Calculated properties

formula; symmetry; system; method; isotropic ¹³C hyperfine coupling constant [MHz]; ¹³C anisotropic hyperfine parameter b (A∥ = a + 2b) [MHz]; net spin within the atom's Voronoi cell [electrons]
3C-SiC; F-43m; complex of substitutional B on the Si site and substitutional B on the C site, 3C polytype, charge -1, spin 1/2, about C3v symmetry, nucleus: C with 4 Si at 1.88 to 1.92 Å, 3.15 Å from the atom with the most spin, mean of 3 alike; PBEsol on HSE06 geometries; 9.86; 3.32; 0.031